DFT results

Formula & Case & Functional & Remark & Thermodynamically stable charge state for E$_{F}$ at the GaN valence band maximum [e] & Equilibrium charge state with E$_{F}$ at the conduction band edge of GaN [e] \\
\hline
an O vacancy near the interface of Al2O3 on GaN(0001) & 3.8 Å into the amorphous Al2O3 from interface 2, the N face, (000-1), of GaN against Al2O3, at a site bonded to 4 Al & HISS & one site in one model; shallow levels aren't counted; a lower structure may be missing & 2 & 0.00 \\
an N dangling bond (backed by three Ga) with O in place of the N near the interface of Al2SiO5 on GaN(0001) & 1.2 Å into the GaN from interface 2, the N face, (000-1), of GaN against Al2SiO5 & HSE & one site in one model; shallow levels aren't counted & 2 & 0.00 \\
V_N near the SiO$_{2}$/GaN interface on the polar faces of GaN & in GaN, 5.9 Å from interface 2 (GaN (000$\bar{1}$), N face, against SiO$_{2}$), 4 Ga neighbours & HSE & one site in one model; shallow levels aren't counted & 3 & -1 \\
an N vacancy with added H near the interface of pseudomorphic Al0.25Ga0.75N on GaN(0001) & 1.6 Å into the GaN from interface 1, the Ga face, (0001), of GaN against Al0.25Ga0.75N & TASK & one site in one model; shallow levels aren't counted; the passivant doesn't stay bonded at the defect & 2 & 0.00 \\
twofold-coordinated N with a dangling bond (bonded to two Si) near Si$_{3}$N$_{4}$/GaN interfaces on polar GaN faces & interface 1, GaN (0001) (Ga face)/amorphous Si$_{3}$N$_{4}$, d = 3.3 Å into the Si$_{3}$N$_{4}$ & TASK & one site in one model; shallow levels aren't counted; the defect moves or rebonds away from this site & 0.00 & -1 \\